Simulation summary

With G0W0@ωB97X-D3(BJ)//ωB97X-D3(BJ), we obtain for gaseous RhF2Cl (name: chlorodifluororhodium) (remark: not checked against measurements) an electron binding energy of occupied level 19, numbered downward from the highest with degenerate levels taken together of 17.4 eV, an electron binding energy of occupied level 20, numbered downward from the highest with degenerate levels taken together of 17.6 eV, an electron binding energy of occupied level 21, numbered downward from the highest with degenerate levels taken together of 18.1 eV, an electron binding energy of occupied level 22, numbered downward from the highest with degenerate levels taken together of 25.3 eV, an electron binding energy of occupied level 23, numbered downward from the highest with degenerate levels taken together of 36.2 eV and an electron binding energy of occupied level 24, numbered downward from the highest with degenerate levels taken together of 36.8 eV.
With r2SCAN+rVV10, we obtain for the reaction Cl* + H* → HCl(g) (recombinative desorption) at two top atoms that face each other across a trough (Ga-Cl and P-H) on otherwise clean GaP(110) surface (1.25 nm² supercell) (remark: not checked against measurements) a ΔE_rxn (to separated products) of 1.39 eV, a ΔE_rxn to the adsorbed products, prior to product desorption of 1.02 eV and a desorption energy of the gas-phase product of 0.37 eV.
Calculations on gaseous GaH2(NMe2) (name: (dimethylamido)dihydridogallium) with binary-encounter-Bethe (BEB) theory on G0W0 levels//ωB97X-D3(BJ) (remark: not checked against measurements) yield an energy of the electron-impact ionisation cross-section maximum of 74 eV.
Calculations on the nitrogen–boron complex (Nᵢ–B_Al) in w-aluminum nitride (charge +2, spin 1/2, about Cs symmetry, nucleus: N with 1 N at 1.40 Å and 3 Al at 1.90 to 2.09 Å, 1.4 Å from the atom with the most spin) with r2SCAN on HSE06 geometries yield a ¹⁴N nuclear quadrupole coupling constant of 5.34 MHz and a net spin within the atom's Voronoi cell of 0.138 electrons.